DFT results

When K2NpBr2Cl4 in I4/mmm is calculated with r²SCAN+U, the quadrupole coupling size (Br) is 43.4 MHz, the highest NQR line (Br) is 21.7 MHz, the field gradient Vzz (Cl) is 2.52 ×10²¹ V/m², the field gradient's asymmetry (Cl) is 0.29, the quadrupole coupling size (Cl) is 4.98 MHz and the highest NQR line (Cl) is 2.53 MHz.

When SrCoIO6 in P312 is calculated with DFT (r2SCAN), the quadrupole coupling size (Co) is 9.03 MHz, the highest NQR line (Co) is 1.94 MHz, the field gradient Vzz (I) is 4.45 ×10²¹ V/m², the field gradient's asymmetry (I) is 0.00, the quadrupole coupling size (I) is 73.9 MHz and the highest NQR line (I) is 22.2 MHz.